DFT results

Ag3BrCl2 (space group Cc, No. 9) was studied in r²SCAN+rVV10 shifted to the HSE06 gap, where its refractive index at long wavelengths equals 2.12, its electronic permittivity equals 4.48, its refractive index at 589 nm equals 2.21, its birefringence at long wavelengths equals 0.036, its birefringence at 589 nm equals 0.029 and its onset of direct absorption at 1 per μm equals 2.67 eV.

Within r²SCAN+rVV10, GaPaTe (space group I4/mmm, No. 139) is found to have a volume of 25 Å³/atom.

Within r2SCAN, InMnS3Sc (space group Cmcm, No. 63) is found to have a shear modulus of 19.9 GPa, a Young's modulus of 47.9 GPa, a Poisson ratio of 0.20, a density of 3.89 g/cm³, a hydrostatic bulk modulus of 21.5 GPa and a universal anisotropy index of 2.7.

CsLiSnTe2 (space group C2/m, No. 12) was studied in r²SCAN+rVV10, where its field gradient Vzz (Cs) equals -6.85 ×10²¹ V/m², its field gradient's asymmetry (Cs) equals 0.35, its quadrupole coupling size (Cs) equals 0.568 MHz, its highest NQR line (Cs) equals 0.120 MHz, its field gradient Vzz (Li) equals -0.031 ×10²¹ V/m² and its field gradient's asymmetry (Li) equals 0.77.

Within r²SCAN+rVV10, C21H14O2S (space group P21, No. 4) is found to have an electron density of states mass of 13 m_e, an effective density of conduction states at 300 K of 1.1e+21 per cm³, a distance to the next conduction band of 0.00 eV, a hole mass of 10 m_e, a hole density of states mass of 6.6 m_e and an effective density of valence states at 300 K of 4.2e+20 per cm³.

WNi4Pd3 (space group I4/mmm) was studied in r2SCAN, where its states at Fermi level with spin-orbit coupling equals 0.67 per eV per atom.

Nb3W2Mo4 (space group P-3m1) was studied in r2SCAN, where its mean Bader basin volume (Nb) equals 14.6 Å³, its mean Bader basin volume (W) equals 18.3 Å³ and its mean Bader basin volume (Mo) equals 16.7 Å³.

Within r2SCAN, CoCu2Ni6 (space group P-6m2, No. 187) is found to have an energy of formation of 0.1 eV/atom.

Co3FeZn2 (space group Cmmm, No. 65) was studied in r2SCAN, where its states at the Fermi level per eV per atom of its element (Fe 3d) equals 0.18, its states at the Fermi level per eV per atom of its element (Co 3d) equals 0.96 and its states at the Fermi level per eV per atom of its element (Zn 3d) equals 0.029.

Sc5Si2Te2 (space group Cmce, No. 64) was studied in r2SCAN, where its electrons per atom (filled shells, Te 5p) equals 4.6 and its band centre from the Fermi level (filled shells, Te 5p) equals -4.39 eV.

BaCrO6Os (space group P312, No. 149) was studied in r2SCAN, where its largest spin moment within a sphere equals 2.04 μB.

Within r2SCAN, CNb3Rh (space group Cmcm, No. 63) is found to have an interband ε2 (0.5 eV) of 79, an interband ε2 (0.75 eV) of 59, an interband ε2 (1 eV) of 50, an interband ε2 (1.25 eV) of 40, an interband ε2 (1.5 eV) of 35 and an interband ε2 (2 eV) of 25.